F on O's site next to Zr on Sc's site in cubic Sc2O3 (Ia-3) (in its lowest form at each charge) was studied in DFT (r2SCAN) (remark: not checked against measurements), where its relaxation volume in charge state 0 equals 7.2 Å³, its lowest (most negative or least positive) strain derivative of the formation energy among defect orientations, (001) biaxial tension, q = 0 equals -98 meV/%, its maximum dE_f/dε over defect orientations for biaxial tensile strain in the (001) plane, charge state 0 equals -86 meV/%, its strain sensitivity of the defect formation energy under [110] uniaxial tensile stress, signed minimum over orientations (q = 0) equals -49 meV/% and its strain sensitivity of the defect formation energy under [110] uniaxial tensile stress, signed maximum over orientations (q = 0) equals -17 meV/%. (111) cleavage through a layer of substitutional Mn on Co sites in CoSi2 (Fm-3m) (fluorite lattice, Mn sheet at 2.05 per nm² = 1 per 4 2D primitive cells, neutral cell, interplanar spacing at the cut 1.53 Å, Si termination on both cleaved faces) was studied in RPBE on rescaled r²SCAN geometries (remark: not checked against measurements), where its segregation energy per Mn atom from the bulk to the relaxed fracture surface (negative for an embrittler) equals -0.14 eV, its relative change in relaxed W_sep vs. the pure crystal equals -1.8 % and its ideal work of separation to form two relaxed surfaces equals 2.58 J/m^2. The band of the Si-O stretch of OH bonded to Si (mixed with the motion of the slab's own bonds; the lower in wavenumber of 2 such; one mode per cell) at the reacting site before the step O-HfCl3* + N2H4 → O-HfCl2(NHNH2)* + HCl (earlier: HfCl4 binds at O-H and loses Cl as HCl) on α-cristobalite SiO2(101) surface with 4.9 single silanol groups per nm² (in-plane cell area of 1.6 nm²) was studied in r²SCAN+rVV10 (remark: not checked against measurements), where its absolute IR intensity A per cell (E-field perpendicular to the surface) equals 38 km/mol. Within ωB97X-D3(BJ), the transition state of the gas-phase protolysis Pt(CH3)2(cod) + CH3CH(CH3)OH → Pt(CH3CH(CH3)O)(CH3)(cod) + CH4 (singlet path; cod: 1,5-cyclooctadiene) is found to have a length of the breaking Pt–C bond of 2.40 Å, a Mayer bond order (MBO) of the Pt–C bond being broken of 0.49, a length of the breaking H–O bond of 1.24 Å, a Mayer bond order (MBO) of the H–O bond being broken of 0.40, a Pt···O separation in the nascent bond of 2.26 Å and a Pt–O Mayer bond order (forming bond) of 0.29. Within r²SCAN with half a core hole, an O atom (of a hydroxyl; neighbours Ga at 1.88 Å (which has 4 O), Ga at 1.94 Å (5 O); H at 0.976 Å; 0.98 Å from the defect) at interstitial H (charge +1; as a hydroxyl; nearest metals Ga at 2.5 Å, Ga at 2.5 Å, Ga at 2.8 Å, Ga at 2.9 Å and Ga at 3.2 Å) in glassy Ga2O3 (remark: such values missed their lab check; a learned potential made the glass; includes a lasting rearrangement of the glass) is found to have a chemical shift of the O K absorption edge onset vs. the same atom with the defect absent of 1.30 eV and an O K-edge XAS spectral centroid relative to that of the same atom in the absence of the defect of 1.20 eV. N on O's site next to Si on La's site in hexagonal La2O3 (P-3m1) (charge +2, on the O site with 4 La at 2.37 to 2.45 Å) was studied in DFT (r2SCAN) (remark: such values missed their lab check, which had only other elements), where its initial-state La 3d core-level binding energy shift relative to the pristine crystal for an atom 4.2 Å from the defect center equals 0.34 eV, its initial-state La 3d core-level binding energy shift relative to the pristine crystal for an atom 4.8 Å from the defect center equals 0.33 eV and its initial-state La 3d core-level binding energy shift relative to the pristine crystal for an atom 5.0 Å from the defect center equals 0.34 eV. Within optB88-vdW//rev-vdW-DF2, CH3C(C)O(ads) → CH3CC(ads) + O(ads) on RhSi(011) (MnP structure, b < a < c), Si termination, Si precoverage 15.2 nm⁻² (in-plane cell area 1.58 nm²) (remark: the same calculation in rev-vdW-DF2 missed its lab check on clean surfaces' barriers; the surface itself rearranges; the barrier may be too high, as the path starts above the reactants' lowest state) is found to have an energy barrier for the surface reaction from the adsorbed initial state of 1.12 eV. Within rev-vdW-DF2//r²SCAN+rVV10, the reaction Sn* + F* + Zn(C2H5)2(g) → Sn(C2H5)* + ZnF(C2H5)(g) at a top Sn atom (originally bonded to 6 F) on (001) SnF4 (surface area of 1.65 nm² per cell) (remark: not checked against measurements) is found to have a ΔE_uptake of the ligand of -1.40 eV. Within r²SCAN+rVV10, an MFM capacitor at V = 0 (film: Pca21 ZrO2 (001), both electrodes: W (110)) (8 cation planes thick, bcc W strained to fit the film, abrupt single-domain model, polarization counted from cubic fluorite, with 1/2 O removed and 1/2 N added for each outermost cation at its top interface, at the top electrode) (remark: this method missed its lab check; includes any change in the interface's bonding) is found to have a change in the interfacial barrier EC − EF on ferroelectric switching (P away from minus toward the electrode) of 0.12 eV and a λ_eff of 0.009 Å. Within harmonic transition-state theory on RPBE//rev-vdW-DF2, the reaction Al(CH3)ClI* → Al(CH3)Cl* + I* on Al/Cu-terminated θ-CuAl2(101) is found to have a base-10 logarithm of the forward reaction rate constant in s⁻¹ at 200 °C of 11.4, a base-10 logarithm of the forward reaction rate constant in s⁻¹ at 300 °C of 11.6, a base-10 logarithm of the forward reaction rate constant in s⁻¹ at 400 °C of 11.8, a log10(k_rev/s⁻¹) at 300 °C, per site at unit coverages of 10.1 and a log10 γ at 300 °C, γ = reaction probability per gas-surface collision of -0.4. An O atom (bonded to 3 Hf at 2.02 to 2.22 Å; 2.2 Å from the defect's centre; 3.1 Å into the monoclinic HfO2 from the interface) at an O vacancy (charge +2; 2.5 Å into the monoclinic HfO2 from the interface) in a stack of layer of (001)-oriented m-HfO2 with an amorphous SiO2 underlayer was studied in HSE06 ΔSCF (remark: atoms' shifts narrowly missed their lab check; one small model of the interface), where its O 1s core-level shift relative to the mean binding energy inside the defect-free monoclinic HfO2 equals 0.68 eV. the gas-phase ion-pair formation e⁻ + FeCp(SiH3)(CO)2 → Fe(SiH3)(CO)2⁺ (rearranged) + Cp⁻ + e⁻ was studied in r²SCAN-D4//ωB97X-D3(BJ) (remark: not checked against measurements; the double hybrid and the other functionals disagree), where its thermochemical onset at 0 K equals 10.26 eV.